Simulation summary

A Zn atom (with a share of the trapped electrons; neighbours O at 1.89 and 1.95 Å; nearest metal Ga at 2.34 Å; 2.74 Å from the defect) at interstitial H (charge -1; as a hydroxyl; nearest metals Ga at 2.4 Å, Zn at 2.5 Å, Ga at 2.5 Å, Zn at 2.7 Å and Zn at 2.8 Å) in InGaZnO₄ quenched into the amorphous state at 3 K ps⁻¹ was studied in DFT-r2SCAN (remark: not checked against measurements; a learned potential made the glass; it may ionize in a larger cell; metals trap two of the electrons, and in HSE06 such forms are almost never as stable as charge +1; includes a lasting rearrangement of the glass; without the cell's charged background, about 0.2 eV higher per unit of positive charge; with the core hole its sign may differ), where its initial-state zinc 1s core-electron binding energy minus its mean value in the film without defects equals 0.64 eV and its ΔEB(Zn 1s, initial state) with respect to the same site in the defect-free cell equals 0.33 eV.